rev-vdW-DF2//r²SCAN+rVV10 gives GeH4 on the rutile TiO2 (110) surface, bare (coverage 0.87 per nm², reacted: split into GeH3 (on O) and H (on O), 1 Ge-H bond opened) (remark: not checked against measurements; electrons probably enter the slab's conduction band, so it's sensitive to the cell and method; depends on the slab's thickness; other products may be lower) an adsorption energy of the reacted state relative to the gas-phase molecule (negative if exothermic) of -0.74 eV.